compound  space group  case  functional  result
Cs2Mg2PSb  P4mm  -  DFT-PBEsol  elastic Debye temperature 202.3 K
NiCu2Sn4  C2/m  -1% [001] uniaxial strain  DFT-PBEsol  density of states within about 0.2 eV of the Fermi level 0.346 states/eV per atom; energy relative to the unstrained cell 0.560 meV/atom; uniaxial stress, positive in tension -1.096 GPa